Simulation summary

tetragonal SrMnNiGe2 (space group I-4m2), (100) surface plane, 8.3 Å film
functional: HSE
remark: doubtful: it includes the strain energy of another functional's geometry
surface energy per unit area: 1.09 J m⁻²

monoclinic Sc6SiTe5 (space group C2/m), (010) surface plane, 12.2 Å film
functional: SevenNet-0 (machine-learned potential)
surface energy per unit area: 0.58 J m⁻²

triclinic Mg6InBi5 (space group P-1), (010) surface plane, 19.6 Å film
functional: BEEF-vdW
remark: doubtful: it includes the strain energy of another functional's geometry
surface energy per unit area: 0.39 J m⁻²

hexagonal Ti2In (space group P63/mmc), (11-20) surface plane, 4.7 Å film
functional: r²SCAN
surface energy per unit area: 1.58 J m⁻²

tetragonal ordered In0.5Ga0.5Bi (space group I-42d), (110) surface plane, 6.9 Å film
functional: BEEF-vdW
remark: doubtful: it includes the strain energy of another functional's geometry
surface energy per unit area: 0.30 J m⁻²

tetragonal Mg5Y (space group P4/mmm), (101) surface plane, 10.0 Å film
functional: TM
remark: doubtful: it includes the strain energy of another functional's geometry
surface energy per unit area: 1.07 J m⁻²

tetragonal K2CdGeO4 (space group I-4), (100) surface plane, 14.7 Å film
functional: r²SCAN
surface energy per unit area: 0.56 J m⁻²

trigonal Al4N2PAs (space group P3m1), (11-20) surface plane, 3.5 Å film
functional: GGA-PBEsol
surface energy per unit area: 0.38 J m⁻²

trigonal Cu3In2 (space group P-3m1), (0001) surface plane, 16.1 Å film
functional: r²SCAN+rVV10
surface energy per unit area: 1.28 J m⁻²

rhombohedral In2Ga3AsSb4 (space group R3m), (11-20) surface plane, 6.6 Å film
functional: r²SCAN+D3(BJ)
remark: doubtful: it includes the strain energy of another functional's geometry
surface energy per unit area: 0.65 J m⁻²

tetragonal BaIrSnGe (space group P4/nmm), (100) surface plane, 10.5 Å film
functional: DFT-LDA
remark: doubtful: it includes the strain energy of another functional's geometry
surface energy per unit area: 0.75 J m⁻²

hexagonal Sc6PtTe2 (space group P-62m), (10-10) surface plane, 13.4 Å film
functional: HSE
remark: doubtful: it includes the strain energy of another functional's geometry
surface energy per unit area: 0.81 J m⁻²

orthorhombic IrF4 (iridium tetrafluoride) (space group Fdd2), (100) surface plane, 9.4 Å film
functional: HSE
remark: doubtful: it includes the strain energy of another functional's geometry
surface energy per unit area: 0.67 J m⁻²

monoclinic HgZn4S2Te3 (space group Cm), (010) surface plane, 8.3 Å film
functional: r²SCAN+SOC
remark: doubtful: it includes the strain energy of another functional's geometry
surface energy per unit area: 0.25 J m⁻²

trigonal Co5Pd (space group P-3m1), (10-10) surface plane, 6.6 Å film
functional: r²SCAN
surface energy per unit area: 2.23 J m⁻²

hexagonal CoNiGe (space group P-62m), (10-10) surface plane, 17.1 Å film
functional: HSE
remark: doubtful: it includes the strain energy of another functional's geometry
surface energy per unit area: -1.21 J m⁻²

monoclinic HfTa2MoC4 (space group C2/m), (010) surface plane, 4.7 Å film
functional: r²SCAN+SOC
remark: doubtful: it includes the strain energy of another functional's geometry
surface energy per unit area: 3.45 J m⁻²

D011 nickel trialuminide, (001) surface plane, 9.6 Å film
functional: r²SCAN
surface energy per unit area: 1.40 J m⁻²

monoclinic Rb2ZrCl4Br2 (space group C2/m), (010) surface plane, 7.2 Å film
functional: HSE
surface energy per unit area: 0.06 J m⁻²

tetragonal Rb2SiH5F (space group I4mm), (100) surface plane, 5.7 Å film
functional: DFT-LDA
remark: doubtful: it includes the strain energy of another functional's geometry
surface energy per unit area: 0.24 J m⁻²

cubic Hf2Ru6C (space group Fm-3m), (111) surface plane, 9.1 Å film
functional: HSE
remark: doubtful: it includes the strain energy of another functional's geometry
surface energy per unit area: 2.79 J m⁻²

tetragonal ErV2Ga4 (space group I4/mmm), (101) surface plane, 4.0 Å film
functional: r²SCAN
surface energy per unit area: 1.44 J m⁻²

tetragonal Ag2GaBS4 (space group I-4), (100) surface plane, 13.7 Å film
functional: r²SCAN
surface energy per unit area: 0.73 J m⁻²

tetragonal AgSnBi (space group I4mm), (110) surface plane, 11.9 Å film
functional: PET-OMAD-S (machine-learned potential)
surface energy per unit area: 0.42 J m⁻²

tetragonal Ba2LaAu (space group P4mm), (110) surface plane, 13.8 Å film
functional: BEEF-vdW
remark: doubtful: it includes the strain energy of another functional's geometry
surface energy per unit area: 0.44 J m⁻²

orthorhombic Ba2MgBi2 (space group Cmc21), (110) surface plane, 9.6 Å film
functional: r²SCAN
surface energy per unit area: 0.66 J m⁻²

double perovskite Ca2ScOsO6, (010) surface plane, 8.4 Å film
functional: HISS
remark: not the ground state; doubtful: it includes the strain energy of another functional's geometry
surface energy per unit area: 1.68 J m⁻²

tetragonal InAl2As2Sb (space group I-4m2), (100) surface plane, 6.3 Å film
functional: r²SCAN
surface energy per unit area: 0.71 J m⁻²

tetragonal Mo8Cr (space group I4/mmm), (100) surface plane, 9.3 Å film
functional: HSEsol
remark: doubtful: it includes the strain energy of another functional's geometry
surface energy per unit area: 3.73 J m⁻²

tetragonal Sc2HfIn3 (space group P4/mmm), (101) surface plane, 6.1 Å film
functional: rev-vdW-DF2
remark: doubtful: it includes the strain energy of another functional's geometry
surface energy per unit area: 1.46 J m⁻²

MAX-phase V2GaC, (11-20) surface plane, 4.4 Å film
functional: PET-OMat-S (machine-learned potential)
surface energy per unit area: 2.51 J m⁻²

tetragonal LaAg2Al2 (space group P4/nmm), (100) surface plane, 8.8 Å film
functional: HSEsol
remark: doubtful: it includes the strain energy of another functional's geometry
surface energy per unit area: 1.24 J m⁻²